Simulation summary

BaSbO2Cl(010) surface (Cmcm) / r2SCAN / E_surf 0.4 J/m²
Mo2Zn3O9 (P21/m) / r2SCAN / static k value 9
Al2CoTa3C (Fd-3m) / r2SCAN / width of the hyperbolic energy window 0.00 eV / CIELAB chroma 5 / CIELAB lightness 77.9 / CIELAB red–green component 1 / b* component in CIE L*a*b* color space 5 / minimum principal-axis plasma energy ħω_p,min 2.31 eV
GaFeMn (P4/mmm) / r2SCAN / bulk modulus 109 GPa
Al3O3N (R-3m) / Boltzmann equation in the hybrid HSE06 / off-diagonal fraction κOD/κL at room temperature from phonon Boltzmann transport at the HSE06 level 2.00 % / ratio of largest to smallest principal lattice thermal conductivity at room temperature from the phonon Boltzmann equation at the HSE06 level 1.10 / κL along the lowest-κ direction at room temperature (HSE06, BTE) 40.24 W/mK / average phonon linewidth-to-frequency ratio at room temperature from the Boltzmann transport equation with HSE06 0.70 % / directionally averaged HSE06 κL at room temperature 41.6 W/mK
pseudowollastonite-type SrGeO3 (C2/c) / the Bethe-Salpeter equation (on r²SCAN's bands, from G0W0's gap) / calculated lowest dipole-allowed excitonic transition energy (using the G_0W_0 gap) 5.88 eV
Ta2Ba2O7 (Cmcm) / HSE06 / calculated smallest valence-to-conduction band separation at the same k-point 4.42 eV
FeCu2PbSe4 (I-42m) / r2SCAN / formation energy from the elements -0.3 eV/atom